Calculated properties

Hg1 Mn2 Sn1 (Pmmm), ε_biax = +4.5% in the (100) plane
functional: DFT-PBE
atomic volume: 18.9 A^3/atom

L12 Pd3Au (Pm-3m)
functional: DFT-PBEsol
atomic volume: 15.1 A^3/atom

Nb1 S8 W3 (Pmm2)
functional: GFN1-xTB (tight binding)
atomic volume: 16.9 A^3/atom

SnGeSb4Te8 (Cm), +2% uniaxial strain along [001]
functional: PET-MAD-S 1.6 (machine-learned potential)
atomic volume: 34.8 A^3/atom

As1 Hg2 I1 (P3m1)
functional: DFT-PBEsol
atomic volume: 29.0 A^3/atom

Cr2PI (Pmn21)
functional: SevenNet-l3i5 (machine-learned potential)
remark: doubtful
atomic volume: 18.9 A^3/atom

Ge2 Mg1 O7 Sn1 (C2)
functional: DFT-PBEsol
atomic volume: 12.3 A^3/atom

Co3In6Al3Ge (P63/mmc)
functional: DFT-PBE
atomic volume: 18.0 A^3/atom